First-principles data

According to r2SCAN, cesium replacing potassium (next to 6 Br) in K5HBr4 [I4/mmm] (1/15 substitution) has a length of lattice vector a of 4.670 Å, a c lattice constant of 32.49 Å, a ⟨d⟩ from the doped site to its 6 NNs of 3.429 Å and a relative change in mean atomic volume of 3.128 %. According to PET-OMAD-S (machine-learned potential), a (101)-oriented surface of V5Si3 [I4/mcm] (4.2 Å thick layer) has a surface energy per unit area of 2.47 J/m^2. According to HSE06, AgCu2PSe4 [I-42m] has a computed Eg^dir of 1.293 eV. According to rVV10, a neutral sulfur vacancy (site 1 of 2) in Ga8Te3Se3S2 [Cm] (32-site supercell) has an average outward relaxation of the first-neighbor shell around the defect of 0.222 Å and a largest atomic shift in the host crystal of 0.672 Å. At the TASK level, a neutral sulfur vacancy (next to 3 Al and 1 Ga) in GaAlS3 [Cmc2_1] (30-site supercell) shows a computed largest gap near EF of 3.311 eV and a computed gap between the highest occupied and lowest unoccupied levels of 3.311 eV. According to PBEsol, Ba2InSnAs [P21/m] has an enthalpy of formation of -0.74 eV atom⁻¹. At the PBEsol level, gold replacing palladium in potarite (PdHg) [P4/mmm] (x_Au = 5%) shows an electronic density of states near the Fermi level (within about 0.4 eV) of 0.299 states/eV per atom. According to PBEsol, silver replacing nickel in ZrIr2Ni [P4/mmm] (1/8 substitution) has a substitution energy E_sub of 1.03 eV. According to mTASK, a (010)-oriented surface of Mg3SeTe2 [Cc] (20.0 Å thick layer) has a VBM depth below vacuum of 6.14 eV. According to LDA, aluminum replacing gallium in ordered In0.75Ga0.25Bi [P-43m] (1/4 substitution) (remark: doubtful: it includes the strain energy of another functional's geometry) has a substitution energy E_sub of 0.14 eV. According to rVV10, a neutral Se vacancy (site 3 of 6) in TaW3S2Se6 [Pm] (24-atom cell, from the pure elements) has a formation energy of 2.39 eV. According to TASK, a neutral Sn interstitial in Sr2Au3Sn4Ge [P-4m2] (30-atom cell) has an electronic density of states near the Fermi level (within about 0.4 eV) of 0.304 states/eV per atom. At the PBEsol level, W2Co3Pt4 [C2/m] (remark: without LO-TO splitting) shows a highest-frequency Γ mode without LO–TO splitting of 241 cm-1. At the HSE06 level, a neutral silicon vacancy in Sc4Ga3Si [Pmm2] (32-site supercell) shows an electronic density of states near the Fermi level (within about 0.4 eV) of 0.604 states/eV per atom. According to PBEsol, a neutral H interstitial in Al2CO [I-42d] (32-atom cell) (remark: doubtful) has a total spin magnetic moment of the cell of 0.240 μB and a largest local magnetic moment (spin contribution) of 0.006 μB. According to r2SCAN, a (101)-oriented surface of Hf5VRu4 [P4/mmm] (12.6 Å thick layer) (remark: not the ground state; doubtful) has a surface energy per unit area of 2.85 J/m^2. According to r2SCAN, Bi substituting for Ta in Ta2GaC MAX phase [P63/mmc] (1 in 16) has a substitution energy E_sub of 5.50 eV. According to r2SCAN, Pb4Ge2TeSe5 [C2/m] (remark: doubtful) has a hole effective mass mh* harmonically averaged over directions of 0.104 m₀. At the HSE06 level, Zn substituting for Zr in Zr3O [P6322] (1 in 18) shows a substitution energy E_sub of 0.97 eV. According to HISS, a neutral W vacancy in NbWTe4 [P-3m1] (48-atom cell) (remark: doubtful: the cells may differ in a second way, such as a distortion that only some of them made, so their differences needn't come from the stated change) has an electronic density of states near the Fermi level (within about 0.4 eV) of 0.417 states/eV per atom. According to PBEsol, a neutral hydrogen interstitial in K2NaIrCl6 [I4/m] (30-site supercell) (remark: doubtful: two programs disagree under PBEsol) has a largest local magnetic moment (spin contribution) of 0.522 μB. According to HSE06, IrPt3Ni3 [R-3] (remark: doubtful: it includes the strain energy of another functional's geometry) has an enthalpy of formation of -0.18 eV atom⁻¹. At the PBEsol level, lead replacing magnesium in Mg4IrCu [I422] (1/32 substitution) shows a substitution energy E_sub of 0.47 eV. According to HISS, a (11-20)-oriented surface of CoNiCu2 [P-6m2] (6.2 Å thick layer) has a computed energy band gap of 0.00 eV.